DFT results

With LDA, we obtain for a neutral vacant zirconium site (8-fold site) in Zr₅Bi₃As (space group P6₃/mcm, No. 193) (relative to the pure elements, supercell of 36 atoms) (remark: doubtful: it includes the strain energy of another functional's geometry) an E_form of 1.11 eV.